1. TiWN (P3m1): r²SCAN formation energy -0.87 eV per atom
2. Ga3PAs2 (P3m1, #156): GGA-PBEsol formation energy -0.33 eV per atom